Calculated properties

With PBE, we obtain for In4GaPAs4 in Cm a lattice constant a of 7.394 angstrom, a length of lattice vector b of 4.305 angstrom, a length of lattice vector c of 17.68 angstrom, a density of 5.122 g/cc, an average distance from each atom to its closest neighbor of 2.594 angstrom and an average nearest-neighbor distance around Ga (CN = 4) of 2.561 angstrom.
Calculations on intermetallic Ni₄AuCuSn₂ in No. 166 with r2SCAN yield a lattice constant a of 4.249 angstrom and a length of lattice vector c of 21.05 angstrom.
Calculations on AgAlSeTe in No. 24 with PBEsol yield a lattice constant a of 6.042 angstrom, a length of lattice vector b of 6.182 angstrom and a length of lattice vector c of 11.53 angstrom.
With PBEsol, we obtain for yttrium gallium aluminum nitride (Y₃GaAlN₅) in No. 8 a lattice constant a of 10.62 angstrom, a length of lattice vector b of 3.225 angstrom, a length of lattice vector c of 8.043 angstrom, a density of 5.816 g/cc, an average distance from each atom to its closest neighbor of 2.142 angstrom and a conventional unit cell angle β of 116.0 °.
With PBEsol, we obtain for O substituting for N in rock-salt ZrN in Fm-3m (1 in 16) a lattice constant a of 4.546 angstrom, a ⟨dNN⟩ (dopant site, 6-fold coordination) of 2.354 angstrom and a change in average atomic volume of 0.115 %.
Calculations on CuAu-ordered GaAlAs2 in P-4m2 with PBE yield a lattice constant a of 4.061 angstrom, a length of lattice vector c of 5.736 angstrom, a density of 4.328 g/cc, an average distance from each atom to its closest neighbor of 2.483 angstrom and an average nearest-neighbor distance around As (CN = 4) of 2.486 angstrom.
Calculations on a sheet of MoWS4 with PBEsol yield a lattice constant a of 3.144 angstrom, an average distance from each atom to its closest neighbor of 2.394 angstrom, an out-of-plane distance between the outermost atoms of 3.126 angstrom, an average nearest-neighbor distance around Mo (CN = 6) of 2.395 angstrom and an average nearest-neighbor distance around W (CN = 6) of 2.395 angstrom.
With PBEsol, we obtain for Zr incorporated on the Ti sublattice (ZrTi) (site 3 of 3) in titanium tantalum carbide (Ti₃Ta₅C₄) in No. 156 (x_Zr = 11.1%) a lattice constant a of 3.055 angstrom, a length of lattice vector c of 19.68 angstrom, a ⟨dNN⟩ (dopant site, 6-fold coordination) of 2.248 angstrom and a change in average atomic volume of 1.277 %.
With PBEsol, we obtain for intermetallic SnIn in No. 12 a lattice constant a of 5.834 angstrom, a length of lattice vector b of 3.379 angstrom, a length of lattice vector c of 5.631 angstrom, a density of 7.429 g/cc, an average distance from each atom to its closest neighbor of 3.284 angstrom and a conventional unit cell angle β of 109.9 °.
With PBEsol, we obtain for B incorporated on the N sublattice (BN) in Ti₄CN in No. 119 (1 out of 5) a lattice constant a of 4.186 angstrom, a length of lattice vector c of 8.798 angstrom, a ⟨dNN⟩ (dopant site, 6-fold coordination) of 2.149 angstrom and a change in average atomic volume of 1.286 %.
Calculations on As substituting for S in 1T-LiTiS2 in P-3m1 (12.5% As) with PBEsol yield a lattice constant a of 3.415 angstrom, a length of lattice vector c of 6.217 angstrom, a ⟨dNN⟩ (dopant site, 6-fold coordination) of 2.544 angstrom and a change in average atomic volume of 2.224 %.
Calculations on titanium tungsten silicide (Ti₃WSi₈) in No. 5 with PBEsol yield a lattice constant a of 3.497 angstrom, a length of lattice vector b of 13.39 angstrom and a length of lattice vector c of 7.111 angstrom.
Calculations on Sb substituting for S (site 1 of 4) in TaMo3S8 in Imm2 (6.25% Sb) with PBE+D3(BJ) yield a lattice constant a of 3.204 angstrom, a length of lattice vector b of 23.95 angstrom, a length of lattice vector c of 5.559 angstrom, a ⟨dNN⟩ (dopant site, 3-fold coordination) of 2.761 angstrom and a change in average atomic volume of 1.133 %.
With LDA, we obtain for N incorporated on the O sublattice (NO) in tetragonal ZrO₂ (1 out of 16) a lattice constant a of 3.582 angstrom, a length of lattice vector c of 5.074 angstrom, a ⟨dNN⟩ (dopant site, 10-fold coordination) of 2.430 angstrom and a change in average atomic volume of 0.635 %.
With PBEsol, we obtain for intermetallic PdNi in No. 12 a lattice constant a of 8.747 angstrom, a length of lattice vector b of 2.661 angstrom and a length of lattice vector c of 8.893 angstrom.
With PBEsol, we obtain for PbAlS₂F in No. 123 a lattice constant a of 4.788 angstrom and a length of lattice vector c of 3.762 angstrom.
Calculations on tantalum titanium oxide (TaTiO₄) in No. 65 with PBE yield a lattice constant a of 6.678 angstrom, a length of lattice vector b of 6.814 angstrom, a length of lattice vector c of 3.022 angstrom, a density of 7.072 g/cc, an average distance from each atom to its closest neighbor of 2.018 angstrom and an average nearest-neighbor distance around Ta (CN = 6) of 2.025 angstrom.
With PBE, we obtain for Cl substituting for S (next to 3 Co and 1 S) in FeCo3S8 in R-3 (1 in 16) a lattice constant a of 7.723 angstrom, a length of lattice vector c of 9.598 angstrom, a ⟨dNN⟩ (dopant site, 4-fold coordination) of 2.419 angstrom and a change in average atomic volume of 0.481 %.
With PBEsol, we obtain for PbSnSeTe in No. 160 a lattice constant a of 4.372 angstrom, a length of lattice vector c of 21.40 angstrom, a density of 7.488 g/cc, an average distance from each atom to its closest neighbor of 3.041 angstrom and a smallest interatomic separation of 2.974 angstrom.
With PBEsol, we obtain for D03 Fe₃Ni a lattice constant a of 5.627 angstrom.
Calculations on Al incorporated on the Si sublattice (AlSi) (site 2 of 4) in iridium platinum nickel silicide (Ir₂PtNiSi₄) in No. 6 (1 out of 16) with PBE yield a lattice constant a of 5.441 angstrom, a length of lattice vector b of 3.475 angstrom, a length of lattice vector c of 6.043 angstrom, a ⟨dNN⟩ (dopant site, 8-fold coordination) of 2.599 angstrom and a change in average atomic volume of 0.357 %.
With PBEsol, we obtain for tin germanide (SnGe₇) in No. 156 a lattice constant a of 4.092 angstrom and a length of lattice vector c of 13.43 angstrom.
With LDA, we obtain for Te incorporated on the As sublattice (TeAs) in Al₄P₃As in No. 38 (-1.2% biaxial strain in the (001) plane, 1/4 doping) a lattice constant a of 3.838 angstrom, a length of lattice vector b of 7.675 angstrom, a length of lattice vector c of 11.16 angstrom, a ⟨dNN⟩ (dopant site, 4-fold coordination) of 2.623 angstrom and a change in average atomic volume of 0.636 %.
With PBE, we obtain for barium calcium niobium oxide (BaCaNb₂O₆) in No. 99 a lattice constant a of 5.780 angstrom and a length of lattice vector c of 4.085 angstrom.